DFT-LDA run on Hf4ZrSe10 (C2/m), sheet, 1 layer finished: E_vac − E_CBM = 5.35 eV
PBE+D3(BJ) run on HfTiV2Zn12 (I4/mmm) finished: DOS near EF (about ±0.4 eV) = 0.566 states/eV per atom, highest Gamma-point phonon wavenumber of the calculated cell = 277.1 1/cm